Calculated properties

## monoclinic Cs2PaNpSe4 (#10)
r²SCAN+rVV10 results
theoretical E_gap: 0.00 eV

## LiPuZrS4 (Imma)
r2SCAN meta-GGA results
theoretical E_gap: 0.00 eV

## tetragonal Ru2Si (#139)
r2SCAN meta-GGA results
theoretical E_gap: 0.00 eV

## hexagonal Ca3IrIn3Sn2 (#189)
r2SCAN meta-GGA results
theoretical E_gap: 0.00 eV

## TiFe4Si3 (P4/mmm)
HSE06 hybrid DFT results
theoretical E_gap: 1.12 eV

## triclinic C16H8F4I2N4 (#2)
r²SCAN+rVV10 results
theoretical E_gap: 1.54 eV

## monoclinic Ba2SrTcO6 (#14)
HSE06 hybrid DFT results
theoretical E_gap: 1.23 eV

## tetragonal ordered Rb0.5K0.5YbP (#99)
HSE06 hybrid DFT results
theoretical E_gap: 1.49 eV

## tetragonal Tl2CuBr4 (#123)
r²SCAN+rVV10 results
theoretical E_gap: 0.79 eV

## orthorhombic CaRu2PN (#63)
r2SCAN meta-GGA results
theoretical E_gap: 0.00 eV

## monoclinic Li4PtRuO6 (#5)
HSE06 hybrid DFT results
theoretical E_gap: 1.92 eV

## monoclinic C16H12N6O2 (#14)
HSE06 hybrid DFT results
theoretical E_gap: 4.28 eV